Calculated properties

crystal  space group  system  functional  result
L10 FeNi  P4/mmm  (110) facet, thickness t = 7.0 Å  RPBE  density of states within about 0.2 eV of the Fermi level 1.000 states/eV per atom; spin polarisation near the Fermi level -71.29 %; largest spin moment on one atom 2.908 μB
HfZrN2  C2/m  (010) surface, 6.5 Å film  r²SCAN  density of states within about 0.2 eV of the Fermi level 0.426 states/eV per atom